| Compound | Theory | Remark | Result |
|---|---|---|---|
| Mo0.75W0.25Te2/PtSeS van der Waals heterostructure | r2SCAN+rVV10 with HSE06 band edges | this method failed a lab check: barrier for holes | hole barrier from the lower sheet into the upper -1.57 eV |
| rhombohedral CsICl2(11-20)/tetragonal CuInS2(101) interface, coincidence cell 2 | r2SCAN+rVV10 with HSE06 band edges | - | valence offset (film less substrate) -1.83 eV; conduction offset (film less substrate) 0.186 eV |
| Ta(100) contact to 1L-HfS2 | r2SCAN+rVV10 | the sheet didn't stay whole | unrelaxed work of separation 2.62 J/m²; spacing 1.87 Å; work function of the contact 3.98 eV; change of vacuum level on adding the sheet 1.06 eV |
| CrB-type TaB(111)/tetragonal NbP(103) | r2SCAN+rVV10 | - | work of separation 3.39 J/m²; shortest distance across 1.92 Å; contact potential -0.593 eV |
| Mo0.5W0.5Se2/HfSSe van der Waals heterostructure | HSE06 with r2SCAN's spin-orbit shift | - | calculated lower sheet's gap 1.41 eV; calculated upper sheet's gap 1.76 eV |
| InSe/PtSeS van der Waals heterostructure | r2SCAN+rVV10 with HSE06 band edges | - | electron barrier from the lower sheet into the upper 0.582 eV |
| cubic Nb3Ge(100)/L12 VRh3(100) | r2SCAN+rVV10 | - | work of separation 5.11 J/m²; shortest distance across 2.50 Å; contact potential -0.944 eV |
| L12 NbRh3(100)/cubic CdF2(111), coincidence cell 3 | r2SCAN+rVV10 | - | shortest distance across 1.96 Å; interface dipole -0.188 eV |